First-principles data

H/Si(111) at a coverage of one H on every top-layer Si atom, etch step (*Si)GeH2(OH) → *Si(OH) + GeH2(g) (GeH2 leaving), cell area 1.15 nm² by r²SCAN+rVV10 => zero-point correction to the reaction energy (to the separated products) -0.14 eV